NaYCu2O4 (I4/mmm) / r2SCAN+U / shear modulus 75 GPa / Young's modulus 193 GPa
SrLaAlTiO6 (F-43m) / r2SCAN meta-GGA / shear modulus 125 GPa / Young's modulus 310 GPa
RbPrZnS3 (Pnma) / r2SCAN+rVV10 / shear modulus 24 GPa / Young's modulus 61 GPa
Rb3Na2Hg9 (Immm) / r2SCAN meta-GGA / shear modulus 6 GPa / Young's modulus 17 GPa
Pd3H2 (R-3c) / r2SCAN meta-GGA / shear modulus 35 GPa / Young's modulus 96 GPa
MgMoO4 (I4132) / r2SCAN+U / shear modulus 32 GPa / Young's modulus 81 GPa
Sc5GeSe5 (C2/m) / r2SCAN meta-GGA / shear modulus 50 GPa / Young's modulus 123 GPa
MgZn4Be3Te8 (P-4) / r2SCAN meta-GGA / shear modulus 28 GPa